DFT results

monoclinic gadolinium oxide in #12 by r²SCAN and HSE06 -> max. polar LO freq. 616 cm⁻¹
CrW2Se2S4 in #160 by PBEsol+U -> max. polar LO freq. 407 cm⁻¹